DFT results

crystal; space group; case; functional; result
tetragonal Y2Zn2In; P4/mbm, no. 127; -; r²SCAN; "density 6.200 g/cm³; mean distance to the nearest neighbour 2.781 Å; lattice constant a 7.180 Å; lattice constant c 4.399 Å; mean distance from the Zn site to its 9 nearest neighbours 2.951 Å"
rhombohedral Ru3PtAl4; R-3m, no. 166; -1.5% equibiaxial strain in (0001); r²SCAN; "lattice constant a 4.164 Å; lattice constant c 20.97 Å; density 9.588 g/cm³; mean distance to the nearest neighbour 2.533 Å; shortest distance from Ru to its first shell of neighbours 2.519 Å; longest distance from Ru to its first shell of neighbours 3.004 Å"
AuCu2GaS4; Ama2; -; PET-OMAD-S (machine-learned potential); bulk modulus 86 GPa
rhombohedral La6MoO12; R-3, no. 148; -; HSE06; theoretical smallest direct gap 3.730 eV
tetragonal Ti3Pd5; P4/mmm, no. 123; under uniaxial strain of +1.2% in the [100] direction; HSE06; volume 15.3 Å³ per atom
cubic Np3Te4; I-43d, no. 220; -; HISS; magnetic moment 1.85 μB per atom
TaMnPd6; P4/mmm; -; r²SCAN; volume 15.1 Å³ per atom
rhombohedral Nb4W2CoNi; R-3m, no. 166; -; r²SCAN; "density 11.21 g/cm³; mean distance to the nearest neighbour 2.733 Å; lattice constant a 4.480 Å; lattice constant c 21.92 Å; mean distance from the Ni site to its 8 nearest neighbours 2.750 Å"